OH-covered m-HfO2(-111) (terminal hydroxyls: 2.3 nm⁻², bridging hydroxyls: 2.3 nm⁻²), reaction [C6H6N]* + Hf(NMe2)4 → NMe2* + [C6H6N]Hf(NMe2)3 (Hf(NMe2)4 = tetrakis(dimethylamido)hafnium) at a full inhibitor layer of aniline (bound by aniline + OH* → C6H6N* + H2O; 4.6 per nm²), 1.31 nm² cell | r²SCAN+rVV10 (remark: not checked against measurements; from a constrained structure, not a true saddle) | ETS relative to the separated reactants 6.91 eV | activation energy from the adsorbed state 7.55 eV
bare Cu(111) slab, reaction Ru(EtCp)2 → C14H17Ru* + H* (by C-H scission; Ru(EtCp)2 = bis(ethylcyclopentadienyl)ruthenium) at a full inhibitor layer of octylphosphonic acid (bound by OctPO3H2 → PC8H18O3* + ½ H2; 5.4 per nm²), 1.48 nm² cell | r²SCAN+rVV10 (remark: not checked against measurements; a surface atom is drawn up, over an unknown barrier; from a constrained structure, not a true saddle; the inhibitors move aside, over an unknown barrier) | ETS relative to the separated reactants 6.40 eV | activation energy from the adsorbed state 6.89 eV | change in transition-state energy on inhibition, inhibited minus uninhibited, most favourable site on each surface 6.44 eV
(0001)-oriented hexagonal La2O3 with a hydroxyl-terminated surface carrying 10.0 OH sites per nm², reaction Ru(tmm)(CO)3 → RuC7H6O3* (in which the surface's O-H bond parts; Ru(tmm)(CO)3 = tricarbonyl(trimethylenemethane)ruthenium) at a full inhibitor layer of butanethiol (bound by BuSH + OH* → C4H9S* + H2O; 5.8 per nm²), less one molecule per cell,, 1.20 nm² cell | HSE06-D3(BJ)//r²SCAN+rVV10 (remark: not checked against measurements; a higher saddle may lie on the way; an unconfirmed saddle; the slab has a lower form; the surface has many forms, and lower ones may exist) | ETS relative to the separated reactants 1.81 eV | activation energy from the adsorbed state 2.44 eV | change in transition-state energy on inhibition, inhibited minus uninhibited, most favourable site on each surface 2.03 eV
bare W(110) slab, reaction Hf(MeCp)2Me(OMe) → C14H19HfO* + H* (by C-H scission; Hf(MeCp)2Me(OMe) = methoxo(methyl)bis(methylcyclopentadienyl)hafnium) at a full inhibitor layer of aniline (bound by aniline → C6H6N* + ½ H2; 2.7 per nm²), 1.48 nm² cell | rev-vdW-DF2//r²SCAN+rVV10 (remark: not checked against measurements) | ETS relative to the separated reactants 0.18 eV | activation energy from the adsorbed state 1.03 eV | change in transition-state energy on inhibition, inhibited minus uninhibited, most favourable site on each surface 2.57 eV | reaction energy to the adsorbed products, relative to the separated reactants -0.70 eV
(OH + H)/Si(100)-(2×1) (1 OH and 1 H per dimer, all OH on the same side of the row), reaction Ru(tmm)(CO)3 → Ru(tmm)(CO)2* + CO (Ru(tmm)(CO)3 = tricarbonyl(trimethylenemethane)ruthenium) at a full inhibitor layer of (dimethylamino)trimethylsilane (bound by SiMe3(NMe2) + H* → SiC3H9* + C2H7N; 3.4 per nm²), less one molecule per cell,, 1.18 nm² cell | optB88-vdW//r²SCAN+rVV10 (remark: not checked against measurements; from a constrained structure, not a true saddle) | ETS relative to the separated reactants 0.98 eV | activation energy from the adsorbed state 1.95 eV | change in transition-state energy on inhibition, inhibited minus uninhibited, most favourable site on each surface 0.04 eV
bare Ru(0001) slab, reaction HfCp(NMe2)3 → C11H22HfN3* + H* (by C-H scission; HfCp(NMe2)3 = (cyclopentadienyl)tris(dimethylamido)hafnium) at a full inhibitor layer of (dimethylamino)dimethyl(octyl)silane (bound by SiMe2(nOct)(NMe2) → SiC12H28N* + ½ H2; 1.9 per nm²), less one molecule per cell,, 1.57 nm² cell | rev-vdW-DF2//r²SCAN+rVV10 (remark: not checked against measurements; the reference layer relaxed to a lower form) | ETS relative to the separated reactants -0.11 eV | activation energy from the adsorbed state 1.01 eV | change in transition-state energy on inhibition, inhibited minus uninhibited, most favourable site on each surface 2.22 eV | reaction energy to the adsorbed products, relative to the separated reactants -0.78 eV
methylated amorphous SiO2 as a model for SiOCH, with 2.8 Si–CH3 nm⁻² and 1.4 OH nm⁻², reaction O-[C3H9Si]* + Cu(dmap)2 → O-Cu(dmap)* + [C3H9Si]dmap (Cu(dmap)2 = bis(1-dimethylamino-2-propoxo)copper) at a full inhibitor layer of (dimethylamino)trimethylsilane (bound by SiMe3(NMe2) + H* → SiC3H9* + C2H7N; 0.7 per nm²), 1.45 nm² cell | r²SCAN+rVV10 (remark: not checked against measurements; one patch of a glass that a learned potential made; the slab may have a lower form) | ETS relative to the separated reactants 0.63 eV | activation energy from the adsorbed state 1.51 eV | reaction energy to the adsorbed products, relative to the separated reactants -0.11 eV | overall energy change of reaction from isolated reactants to isolated products 0.60 eV
clean TiN (100) facet, reaction Mo(CO)6 → Mo(CO)5* + CO* at a full inhibitor layer of butanal (bound by butanal → C4H7O* + ½ H2; 5.6 per nm²), 1.78 nm² cell | optB88-vdW//r²SCAN+rVV10 (remark: not checked against measurements; from a constrained structure, not a true saddle) | ETS relative to the separated reactants 1.36 eV | activation energy from the adsorbed state 2.10 eV | change in transition-state energy on inhibition, inhibited minus uninhibited, most favourable site on each surface 2.17 eV
bare Mo(110) slab, reaction [C4H9S]* + ZnEt2 → Et* + [C4H9S]ZnEt (ZnEt2 = diethylzinc) at a full inhibitor layer of butanethiol (bound by BuSH → C4H9S* + ½ H2; 5.9 per nm²), 1.54 nm² cell | optB88-vdW//r²SCAN+rVV10 (remark: not checked against measurements; from a constrained structure, not a true saddle; the products lie above the transition state; the top may be a constrained point on the way into the layer) | ETS relative to the separated reactants 2.19 eV
non-crystalline RuO2 skin on Ru(0001) carrying 3.8 OH groups per nm² (native oxide of ruthenium, modelled), reaction [C4H9S]* + HfCl4 → Cl* + [C4H9S]HfCl3 at a full inhibitor layer of butanethiol (bound by BuSH + OH* → C4H9S* + H2O; 3.8 per nm²), less one molecule per cell,, 1.57 nm² cell | rev-vdW-DF2//r²SCAN+rVV10 (remark: not checked against measurements; from a constrained structure, not a true saddle; its electronic state is in doubt; one patch of a glass that a learned potential made; the reference layer relaxed to a lower form) | ETS relative to the separated reactants -0.81 eV | activation energy from the adsorbed state 0.60 eV
OH-terminated amorphous Al2O3 (7.2 OH nm⁻²), reaction [C8H17O3P]H* + MoO2Cl2 → [C8H17O3P]MoO2Cl* + HCl at a full inhibitor layer of octylphosphonic acid (bound by OctPO3H2 → OctPO3H2*; 4.5 per nm²), 1.11 nm² cell | HSE06-D3(BJ)//r²SCAN+rVV10 (remark: not checked against measurements; from a constrained structure, not a true saddle; one patch of a glass that a learned potential made; the constraint may raise the top; the products lie above the transition state; the reference layer relaxed to a lower form; the slab has a lower form) | ETS relative to the separated reactants 0.79 eV